Calculated properties

the second transition state in the aqueous oxidation of the In-As bond of In(OH)2(H2O)-AsH2 (a cluster model of InAs) by HO2⁻, 3 further explicit waters, etchant at 1 mol/L, multistep oxidation; at this point: In-As breaks | B3LYP-D4/C-PCM | In-As distance (bond to the leaving group): 3.030 Å | magnitude of the imaginary frequency: 40 cm-1
the intermediate in the aqueous cleavage of the In-As bond of In(OH)2(H2O)-AsH2 (a cluster model of InAs) by water, 3 further explicit waters, in pure water, hydrolysis; at this point: with the bond whole and no new group other than water on the metal | B3LYP-D4/C-PCM | In-As distance (bond to the leaving group): 2.791 Å
the second transition state in the aqueous cleavage of the In-As bond of In(OH)2(H2O)-AsH2 (a cluster model of InAs) by HF2⁻, 3 further explicit waters, etchant at 1 mol/L, a path on which the metal first binds the new group; at this point: H transfer | B3LYP-D4/C-PCM | In-As distance (bond to the leaving group): 2.605 Å | magnitude of the imaginary frequency: 544 cm-1
intermediate in the aqueous oxidation of the In-As bond of In(OH)2(H2O)-AsH2 (a cluster model of InAs) by Cl2, 3 further explicit waters, etchant at 1 mol/L, multistep oxidation; at this point: with the bond whole and a new group other than water on the metal after the oxidant has split | B3LYP-D4/C-PCM | In-As distance (bond to the leaving group): 3.119 Å | In-Cl distance (new bond): 2.416 Å | angle between the new bond and the bond to the leaving group: 92 degrees
second intermediate in the aqueous oxidation of the In-As bond of In(OH)2(H2O)-AsH2 (a cluster model of InAs) by H2O2 with H3O⁺, 3 further explicit waters, etchant at 1 mol/L, its parts already together, multistep oxidation; at this point: with the bond whole and no new group other than water on the metal after the oxidant has split | B3LYP-D4/C-PCM | In-As distance (bond to the leaving group): 2.664 Å
second TS in the aqueous In-As bond-breaking reaction between HCl and the In(OH)2(H2O)-AsH2 cluster model of InAs, 3 further explicit waters, etchant at 1 mol/L, its parts already together, a path on which the metal first binds the new group; at this point: H transfer | B3LYP-D4/C-PCM | In-As distance (bond to the leaving group): 2.597 Å | magnitude of the imaginary frequency: 952 cm-1
first intermediate in the cleavage of the In–As bond of the InAs cluster model InCl2(H2O)-AsH2 by H3PO4 in aqueous solution, 3 further explicit waters, etchant at 1 mol/L, a path on which the metal first binds the new group; at this point: with the bond whole and a new group other than water on the metal | B3LYP-D4/C-PCM | In-As distance (bond to the leaving group): 2.587 Å
the second transition state in the aqueous cleavage of the In-As bond of InCl2(H2O)-AsH2 (a cluster model of InAs) by HBr, 3 further explicit waters, etchant at 1 mol/L, its parts already together, a path on which the metal first binds the new group; at this point: H transfer | B3LYP-D4/C-PCM | In-As distance (bond to the leaving group): 2.595 Å | magnitude of the imaginary frequency: 715 cm-1
first transition state for In–As bond cleavage in In(OH)2(H2O)-AsH2 (InAs cluster model) by HCl in water, 3 further explicit waters, etchant at 1 mol/L, its parts already together, a path on which the metal first binds the new group; at this point: In-Cl forms | B3LYP-D4/C-PCM | In-As distance (bond to the leaving group): 2.584 Å | magnitude of the imaginary frequency: 68 cm-1 | In-Cl distance (forming bond): 3.078 Å | angle between the forming bond and the bond to the leaving group: 85 degrees